r2SCAN run on BaThO3 (Imma) finished: total magnetic moment per atom = 0.00 μ_B/atom
r2SCAN+rVV10 run on LiCdVF6 (P-31c) finished: ΔH_f = -3.03 eV atom⁻¹
r2SCAN run on ordered Mg1.5Cd1.5Bi2 (Pm) finished: atomic volume = 28.4 Å³ per atom
r2SCAN+D4 run on Ge2P2S6 (P21/c) finished: atomic volume = 22.2 Å³ per atom
r2SCAN+rVV10 run on CoCrO3 (R3c) finished: calculated direct band gap = 0.90 eV
r2SCAN+rVV10 run on C3Sb (P-3m1) finished: D_calc = 3.83 g cm⁻³, ΔE vs. competing phases = 44 meV/atom, cohesive energy of the solid = 6.44 eV atom⁻¹, DOS(E_F) = 0.00 per eV per atom
r2SCAN run on Tl2SnS3 (Pnma) finished: calculated direct band gap = 1.05 eV [measured: Tl2SnS3 (monoclinic, C2/m): band gap 1.44 eV]
PBE run on Mn2NiPt (I4/mmm) finished: total magnetic moment per atom = 0.00 μ_B/atom
HSE06 run on MgAl2H8 (P-3m1) finished: calculated band gap E_g = 5.74 eV
r2SCAN+rVV10 run on Cs3Si2Cl11 (P-42m) finished: ΔH_f = -1.77 eV atom⁻¹
r2SCAN run on cubic perovskite LiBaF3 finished: centre of gravity of the occupied Ba p-orbital PDOS = -8.58 eV, offset of the lower fluorine p-band edge above the upper barium p-band edge = 5.27 eV
r2SCAN run on CoMn2Fe3O8 (Cm) finished: ΔH_f = -1.74 eV atom⁻¹